Computed values

Cd4 O8 Si1 Sn1 (F-43m, no. 216) / SevenNet-l3i5 (machine-learned potential) / ΔEf: -1.45 eV atom⁻¹
N5 Ti4 Zr1 (Immm, no. 71) / optB88-vdW (remark: doubtful: it includes the strain energy of another functional's geometry) / ΔEf: -2.15 eV atom⁻¹
Br1 I1 Na6 O2 (P4/mmm, no. 123) / PBE0@PBE / calculated band gap: 4.10 eV
Ni1 Ru1(11-20) surface (R-3m, no. 166), 5.2 Å film / WC / E_vac − EF: 4.28 eV
Pt2 S3 Se3 Sn2 Te2 (Pm, no. 6) / PBEsol (remark: doubtful: the cell and its end members may not have kept one structure) / mixing energy relative to Pt4S3Se3Te2 and Sn4S3Se3Te2 in the Pm structure: -19.52 meV atom⁻¹
zinc-blende GaAs (F-43m, no. 216) / PBEsol / calculated band gap: 0.43 eV [experiment: band gap = 1.43 eV (bulk)]
Ge3 Si2 Sn1(100) surface (I-4m2, no. 119), 6.1 Å film, hydrogen-capped / LDA (remark: doubtful: it includes the strain energy of another functional's geometry) / surface energy referenced to the bulk and molecular H2: 0.111 J m-2
Ba1 Ni2 Sb2 Ti1(11-20) surface (R3m, no. 160), 6.4 Å film / PBEsol / valence band maximum below the vacuum level: 3.63 eV
Li1 S6 Ti3 (P-3m1, no. 164), vanadium substituting for Ti (site 1 of 2), 1 in 12 / SevenNet-l3i5 (machine-learned potential) (remark: doubtful: it includes the strain energy of another functional's geometry) / ΔE_sub: 1.37 eV
Au6 Cu1 (R-3m, no. 166) / PBE / lattice parameter a: 2.905 Å / lattice parameter c: 49.50 Å
Ni12 Pd2 Pt1 (C2/m, no. 12) / PBE / average volume per atom: 12.0 Å³ per atom
Ba1 O6 Pb1 Sn2 (Pmm2, no. 25) / PBE (remark: doubtful) / hole conductivity effective mass (directional harmonic mean): 1.280 m₀
As1 Li3(11-20) surface (P6/mmm, no. 191), 4.5 Å film / PBE+D3(BJ) / valence band maximum below the vacuum level: 3.23 eV
O2 Pb1 Sn1(11-20) surface (R3m, no. 160), 3.8 Å film / PBEsol / electron affinity: 2.52 eV
Mo2 S1 Te7 W2 (Pm, no. 6), nanosheet, 2 layers / PBE+D3(BJ) / nearest-neighbor distance averaged over all atoms: 2.655 Å / height difference Δz between the highest and lowest atoms: 23.89 Å / average layer spacing d_avg: 13.28 Å
Ca1 Sn1(010) surface (Cmcm, no. 63), 17.2 Å film / MACE-MPA-0 (machine-learned potential) / E_surf: 0.44 J m-2
Cd2 S1 Se1 (P-4m2, no. 115) / Stillinger-Weber (force field) / average volume per atom: 26.2 Å³ per atom
zinc-blende SiGe(110) surface, 9.8 Å film, hydrogen-capped / HSE06@PBE / calculated band gap: 1.67 eV [experiment: Si0.5Ge0.5 (alloy, amorphous): optical gap = 1.45 eV (film, hydrogenated a-Si,Ge:H, about 50 at.% Ge, glow discharge, Tauc plot)]
C1 Ge3 Si2 Sn2 (Pm, no. 6) / PBEsol / B0: 79 GPa
Au1 Sn2 (Fm-3m, no. 225) / PBEsol / ΔEf: -0.15 eV atom⁻¹ [experiment: Au1 Sn2 (Pbca): formation enthalpy = -10.14 kcal/mol (298.15 K)]
NaLiTaNbO6 (R3) / MACE-MPA-0 (machine-learned potential) / B0: 98 GPa
Cl1 Pt2 S5 Se2 Ta2 (Cm, no. 8), close pair / optB88-vdW (remark: doubtful: the cells may differ in a second way, such as a distortion that only some of them made, so their differences needn't come from the stated change) / density of states N(E) averaged over approximately EF ± 0.4 eV: 0.419 states/eV per atom
N3 Ta2 W1 (P-62m, no. 189) / PET-MAD-S 1.6 (machine-learned potential) / B0: 329 GPa
CeMg2Si2-type BaPd2As2, neutral Pd-site vacancy, 30-atom cell / PBE (remark: doubtful) / density of states N(E) averaged over approximately EF ± 0.4 eV: 0.392 states/eV per atom
Mo1 Se1 Te1 (Pm, no. 6), nanosheet, 2 layers / rSCAN (remark: doubtful) / valence band maximum below the vacuum level: 5.11 eV
C1 Hf1 N1 Ti1 (R3m, no. 160), neutral Hf-site vacancy, 64-atom cell / AM05 (remark: doubtful) / density of states N(E) averaged over approximately EF ± 0.4 eV: 0.211 states/eV per atom
C1 Ge1 Si2 (P3m1, no. 156), neutral Si on the Ge site (site 1 of 3), 36-atom cell / PBE / density of states N(E) averaged over approximately EF ± 0.4 eV: 0.190 states/eV per atom
Al1 C1 N3 Nb3 (Pmm2, no. 25) / PBEsol / density of states N(E) averaged over approximately EF ± 0.4 eV: 0.335 states/eV per atom
Al1 Cu2 In1 O4(10-10) surface (P-3m1, no. 164), 10.6 Å film / r²SCAN+rVV10 / valence band maximum below the vacuum level: 4.92 eV
GeCSi3 (Cm) / AM05 (remark: doubtful: it includes the strain energy of another functional's geometry) / mixing energy relative to Ge2Si3 and C2Si3 in the Cm structure: -2.985 meV atom⁻¹
Hf1 S4 Zr1 (P-3m1, no. 164), neutral O interstitial, under +1.5% of biaxial strain in the (0001) plane, 24-atom cell / PBE+D3(BJ) / largest displacement of a host atom: 0.926 Å
Ge5 Si1 Sn4 (Imm2, no. 44), Sb substituting for Sn (site 2 of 4), 25% Sb / PW91 / density of states N(E) averaged over approximately EF ± 0.4 eV: 0.255 states/eV per atom